compound & space group & system & method & remark & result \\
\hline
MgCu2SiTe3S & #8 & - & r²SCAN+rVV10 & - & E_form -0.42 eV/atom \\
HoSc4Mg5 & P4/mmm & - & DFT-r2SCAN & 4f moments left out; the magnetic order is undecided & largest site-resolved magnetic moment 0.28 μB; J_s 0.01 T; spin polarization ratio at the Fermi energy (absolute value) 5 %; energetic preference for ferromagnetism over the lowest-lying alternative ordering -2 meV per magnetic atom \\
B19 RhMo & #51 & - & a learned potential, in random cells that it relaxed and DFT didn't & - & E_ord (MLIP energies, cells relaxed with the MLIP and not DFT) 122 meV atom⁻¹ \\
Ta3VRu2 & Cmmm & - & DFT-r2SCAN & - & bulk modulus 254 GPa \\
BeMgS2 & #122 & - & r²SCAN+rVV10 & - & mass per unit volume 2.24 g/cc; E_compound − E_competing phases 76 meV atom⁻¹; cohesive energy per atom 4.36 eV/atom \\
Nb3TiO6 & #148 & gap: HSE06, wavelength: 589, thickness: 500 & r²SCAN with independent particles and HSE06's gap, where absorption reaches 1 per μm & by direct transitions alone, 0.17 eV above the indirect gap & photon energy at α = 1 × 10⁴ cm⁻¹ 1.54 eV \\
ZnCdSi2P4 & #82 & temperature: 300, grain: 20 & Boltzmann equation in PBEsol & - & mean κ_L at 300 K (BTE, PBEsol) 14.98 W/(m K); phonon thermal conductivity κ_ph in the direction where it is lowest, from the Boltzmann equation with the PBEsol functional at 300 K 13.89 W/(m K); max/min anisotropy ratio of κ_lat at 300 K from Boltzmann transport calculations using the PBEsol functional 1.12; average fractional linewidth Γ/ω at T = 300 K from the phonon BTE with PBEsol force constants 0.81 %; κ_C/(κ_P + κ_C) at T = 300 K (PBEsol phonon BTE) 0.68 %; PBEsol mean LTC in 20 nm grains at 300 K from Boltzmann transport theory 2.36 W/(m K) \\
B-Nb2O5 & - & - & DFT-r2SCAN & - & net magnetization 0.00 μB per atom \\
Rb2Ti6O13 & C2/m & - & r²SCANh & - & net magnetization 0.00 μB per atom \\
MgCdSn2As4 & I-4 & temperature: 300, mass of: Mg, mass: 9.0 & Boltzmann equation in r²SCAN, with Mg's mass set to 9 & - & orientation-averaged phonon thermal conductivity at 300 K from the Boltzmann transport equation using r²SCAN and a modified mass for one element 8.57 W/(m K); lattice thermal conductivity along the most conductive direction at 300 K (BTE, r2SCAN, atomic mass of one element changed) 8.68 W/(m K); lowest directional κ_L at 300 K (r2SCAN, phonon BTE, mass of one element altered) 8.35 W/(m K); κ_L,max/κ_L,min at 300 K (r²SCAN, BTE, mass of one element modified) 1.04; κ_lat (avg., isotopically pure, 300 K, r2SCAN-BTE, mass of one element modified) 8.73 W/(m K); mean phonon Γ/ω at 300 K (r2SCAN BTE, atomic mass of one species altered) 0.78 % \\
K2Sn(BO3)2 & R-3m & wavelength: 213, thickness: 1000, diameter: 30, bias: 2, gap: HSE06, bands: semilocal & a photodiode's simulation (drift-diffusion, with HSE06's gap and AMSET on r²SCAN's bands) & - & photodiode cut-off frequency 3.12 GHz; quantum efficiency at a wavelength of 213 nm 76 %; efficiency-bandwidth product 2.38 GHz; J_sat 953.0 A/cm² \\
ErNi3Al9 & R32 & (11-20) surface, no spin & DFT-r2SCAN & - & surface formation energy 1.66 J/m^2 \\